YPu3O8 (space group R-3m) by r2SCAN+U -> Pu–O nearest-neighbor distance 2.16 angstrom, Y–O nearest-neighbor distance 2.37 angstrom
CuFe₂F₈·2H₂O (space group C2/c) by r2SCAN+U -> O–H nearest-neighbor distance 0.98 angstrom, H–F nearest-neighbor distance 1.75 angstrom, Cu–F nearest-neighbor distance 1.89 angstrom, Fe–F nearest-neighbor distance 1.91 angstrom
Y₄AuZn₃ (space group P4/mmm) by DFT-r2SCAN -> Y–Zn nearest-neighbor distance 3.06 angstrom, Y–Au nearest-neighbor distance 3.09 angstrom
Li₄Cu₃Mn(PO₄)₄ (space group Pm) by r2SCAN+U -> P–O nearest-neighbor distance 1.52 angstrom, Cu–O nearest-neighbor distance 1.93 angstrom, Li–O nearest-neighbor distance 2.06 angstrom, Mn–O nearest-neighbor distance 2.10 angstrom
C₁₆H₁₁Cl₃O₅ (space group P-1) by r2SCAN+rVV10 -> H–O nearest-neighbor distance 0.98 angstrom, C–H nearest-neighbor distance 1.08 angstrom, C–O nearest-neighbor distance 1.23 angstrom, minimum C–C interatomic distance 1.38 angstrom, C–Cl nearest-neighbor distance 1.77 angstrom
YMg₂Al₉ (space group R-3m) by DFT-r2SCAN -> minimum Al–Al interatomic distance 2.68 angstrom, Y–Al nearest-neighbor distance 3.14 angstrom, Mg–Al nearest-neighbor distance 3.15 angstrom
Cs₂TlZrOF₅ (space group I4mm) by DFT-r2SCAN -> Zr–O nearest-neighbor distance 1.89 angstrom, Zr–F nearest-neighbor distance 2.06 angstrom, Tl–O nearest-neighbor distance 2.51 angstrom, Cs–F nearest-neighbor distance 3.31 angstrom
BaTm₆Ge₇O₂₄ (space group P2₁/m) by DFT-r2SCAN -> Ge–O nearest-neighbor distance 1.73 angstrom, Tm–O nearest-neighbor distance 2.16 angstrom, Ba–O nearest-neighbor distance 2.66 angstrom
RbLiCoCl₄ (space group P2₁/m) by r2SCAN+U+rVV10 -> Co–Cl nearest-neighbor distance 2.25 angstrom, Li–Cl nearest-neighbor distance 2.33 angstrom, Rb–Cl nearest-neighbor distance 3.20 angstrom
CaZn₁₁ (space group I4₁/amd) by DFT-r2SCAN -> minimum Zn–Zn interatomic distance 2.55 angstrom, Ca–Zn nearest-neighbor distance 3.24 angstrom
Rb₃K₂NaI₆ (space group C2/m) by r2SCAN+rVV10 -> Na–I nearest-neighbor distance 3.32 angstrom, K–I nearest-neighbor distance 3.48 angstrom, Rb–I nearest-neighbor distance 3.59 angstrom
BaN2Br2 (space group P-3m1) by r2SCAN+rVV10 -> minimum N–N interatomic distance 1.09 angstrom, Ba–N nearest-neighbor distance 3.11 angstrom, Ba–Br nearest-neighbor distance 3.25 angstrom
Y₂VIr₄Si₃ (space group P-4m2) by DFT-r2SCAN -> Ir–Si nearest-neighbor distance 2.38 angstrom, V–Ir nearest-neighbor distance 2.46 angstrom, Y–Ir nearest-neighbor distance 3.11 angstrom
K3PuP2S8 (space group P21/c) by r2SCAN+rVV10 -> P–S nearest-neighbor distance 2.00 angstrom, Pu–S nearest-neighbor distance 2.87 angstrom, K–S nearest-neighbor distance 3.09 angstrom
Mg₂Ni₂Al (space group C2/c) by DFT-r2SCAN -> Ni–Al nearest-neighbor distance 2.33 angstrom, Mg–Ni nearest-neighbor distance 2.71 angstrom
La3Pd2Sn2 (space group Pbcm) by DFT-r2SCAN -> Pd–Sn nearest-neighbor distance 2.74 angstrom, La–Pd nearest-neighbor distance 3.00 angstrom, La–Sn nearest-neighbor distance 3.30 angstrom
La₃Ni₃Bi₄ (space group I-43d) by DFT-r2SCAN -> Ni–Bi nearest-neighbor distance 2.75 angstrom, La–Ni nearest-neighbor distance 3.05 angstrom
LiPu₃Cl₈ (space group R-3m) by r2SCAN+rVV10 -> Li–Cl nearest-neighbor distance 2.86 angstrom, Pu–Cl nearest-neighbor distance 2.89 angstrom
Rb₄AmO₄ (space group C2/m) by r2SCAN+rVV10 -> Am–O nearest-neighbor distance 2.06 angstrom, Rb–O nearest-neighbor distance 2.64 angstrom
Sn5PTe4 (space group Imm2) by r2SCAN+rVV10 -> Sn–P nearest-neighbor distance 2.71 angstrom, Sn–Te nearest-neighbor distance 3.04 angstrom
Ru₃Al₂Si (space group Cmmm) by DFT-r2SCAN -> Ru–Si nearest-neighbor distance 2.49 angstrom, Ru–Al nearest-neighbor distance 2.56 angstrom
Sr₃Pt₂Sn₄ (space group C2/m) by DFT-r2SCAN -> Pt–Sn nearest-neighbor distance 2.69 angstrom, Sr–Pt nearest-neighbor distance 3.15 angstrom, Sr–Sn nearest-neighbor distance 3.19 angstrom
BaCu₄SbAs₂ (space group P4/mmm) by DFT-r2SCAN -> Cu–As nearest-neighbor distance 2.40 angstrom, Cu–Sb nearest-neighbor distance 2.65 angstrom, Ba–As nearest-neighbor distance 3.44 angstrom
Dy₂Ni₂Sn (space group P4/mbm) by DFT-r2SCAN -> minimum Ni–Ni interatomic distance 2.47 angstrom, Dy–Ni nearest-neighbor distance 2.80 angstrom, Ni–Sn nearest-neighbor distance 2.91 angstrom
Cs₂SrBrCl₃ (space group Immm) by r2SCAN+rVV10 -> Sr–Cl nearest-neighbor distance 2.80 angstrom, Sr–Br nearest-neighbor distance 2.92 angstrom, Cs–Cl nearest-neighbor distance 3.34 angstrom
CdSbSe₂Cl (space group C2/m) by r2SCAN+rVV10 -> Sb–Se nearest-neighbor distance 2.63 angstrom, Cd–Cl nearest-neighbor distance 2.67 angstrom, Cd–Se nearest-neighbor distance 2.71 angstrom
K2Au2SnS4 (space group P-1) by r2SCAN+rVV10 -> Au–S nearest-neighbor distance 2.30 angstrom, Sn–S nearest-neighbor distance 2.40 angstrom, K–S nearest-neighbor distance 3.17 angstrom
V3Al2 (space group C2/c) by DFT-r2SCAN -> minimum V–V interatomic distance 2.54 angstrom, V–Al nearest-neighbor distance 2.59 angstrom
LaInSn6 (space group P4/mmm) by DFT-r2SCAN -> minimum Sn–Sn interatomic distance 3.22 angstrom, In–Sn nearest-neighbor distance 3.24 angstrom, La–Sn nearest-neighbor distance 3.44 angstrom
BaCaAsI (space group R3m) by r2SCAN+rVV10 -> Ca–As nearest-neighbor distance 2.97 angstrom, Ba–As nearest-neighbor distance 3.19 angstrom, Ca–I nearest-neighbor distance 3.43 angstrom
CaAu2Zn3 (space group P6/mmm) by DFT-r2SCAN -> Au–Zn nearest-neighbor distance 2.60 angstrom, Ca–Au nearest-neighbor distance 3.17 angstrom
C16H16Cl2GaNO3 (space group P-1) by r2SCAN+rVV10 -> H–C nearest-neighbor distance 1.08 angstrom, C–O nearest-neighbor distance 1.30 angstrom, N–C nearest-neighbor distance 1.31 angstrom, minimum C–C interatomic distance 1.37 angstrom, C–Cl nearest-neighbor distance 1.78 angstrom, Ga–O nearest-neighbor distance 1.93 angstrom